| crystal | space group | case | functional | remark | γ$_{surf}$ [J m-2] |
|---|---|---|---|---|---|
| skutterudite Ge$_{3}$Ir$_{2}$Se$_{3}$(0001) | - | - | r²SCAN+rVV10 | - | 1.26 |
| orthorhombic Li$_{2}$CuVO$_{4}$(010) | Pmn2$_{1}$ | - | DFT (r2SCAN) | - | 0.49 |
| trigonal SrIr$_{2}$O$_{6}$(0001) | P-31m | - | DFT (r2SCAN) | - | 0.88 |
| tetragonal CaRhIr(103) | P4$_{1}$22 | - | DFT (r2SCAN) | - | 1.74 |
| tetragonal Cu$_{2}$CdSiS$_{4}$(001) | P-42m | - | DFT (r2SCAN) | - | 0.29 |
| rhombohedral Co$_{3}$Ni$_{3}$CuSi$_{14}$(41-50) | R3 | no spin | DFT (r2SCAN) | - | 1.53 |
| tetragonal Ba$_{4}$NiP$_{2}$(103) | I-42d | no spin | DFT (r2SCAN) | perhaps lowered by a distortion | 0.51 |
| SrTaN2 | R-3m | (10-11) surface | DFT (r2SCAN) | - | 0.93 |
| LuS2 | P4/nmm | (110) surface | r²SCAN+rVV10 | - | 0.73 |
| Fe8Sn | R-3 | (2-1-13) surface | DFT (r2SCAN) | - | 2.07 |
| rhombohedral NiPtO$_{3}$(11-20) | R3c | - | DFT (r2SCAN) | - | 1.76 |
| LaAcO2Te | Pmmn | (032) surface | r²SCAN+rVV10 | - | 0.82 |
| cubic CuAl$_{2}$S$_{4}$(310) | Fd-3m | - | DFT (r2SCAN) | perhaps lowered by a distortion | 0.50 |
| cubic TiTc$_{2}$Si(221) | Fm-3m | - | DFT (r2SCAN) | - | 2.52 |
| orthorhombic SrTiO$_{3}$(110) | Ima2 | - | DFT (r2SCAN) | - | 1.38 |
| cubic Li$_{3}$Pd(311) | Fm-3m | - | DFT (r2SCAN) | perhaps lowered by a distortion | 0.73 |
| rhombohedral ZrNb$_{7}$(21-31) | R-3m | - | DFT (r2SCAN) | - | 2.18 |
| Sb4Se5S | P21/m | (30-1) surface | r²SCAN+rVV10 | - | 0.26 |
| orthorhombic Ra$_{2}$SiO$_{4}$(001) | Pnma | - | DFT (r2SCAN) | - | 0.63 |
| orthorhombic RbSnBi(111) | C222$_{1}$ | - | DFT (r2SCAN) | - | 0.19 |
| monoclinic LaInSb$_{2}$(11-2) | P2$_{1}$/m | - | r²SCAN+rVV10 | - | 0.72 |
| tetragonal MgAl$_{2}$GeN$_{4}$(103) | I-42m | - | DFT (r2SCAN) | - | 2.61 |
| monoclinic PdSiSe$_{3}$(20-1) | C2/m | - | r²SCAN+rVV10 | - | 0.17 |
| CsLi3Mg3Bi2Se2 | I-4m2 | (001) surface | r²SCAN+rVV10 | - | 0.30 |
| Zn2GaSbSe2 | Imm2 | (100) surface | DFT (r2SCAN) | - | 0.46 |
| orthorhombic Ti$_{3}$BeB$_{4}$C(102) | Amm2 | - | DFT (r2SCAN) | - | 3.03 |
| Li2TaNbO4 | Pmma | (100) surface | r²SCAN+rVV10 | may be polar | 1.18 |
| monoclinic KTlGa$_{2}$Te$_{3}$(10-1) | C2/m | - | r²SCAN+rVV10 | - | 0.30 |
| trigonal Sn$_{2}$Sb(01-12) | P-3m1 | - | r²SCAN+rVV10 | - | 0.60 |
| InAlN2 | Pna21 | (010) surface | r²SCAN+rVV10 | - | 2.16 |
| Ti2V3C5 | C2/m | (101) surface | DFT (r2SCAN) | - | 1.49 |
| cubic Rh$_{3}$Ga$_{3}$Ge$_{4}$(211) | Im-3m | - | DFT (r2SCAN) | - | 1.23 |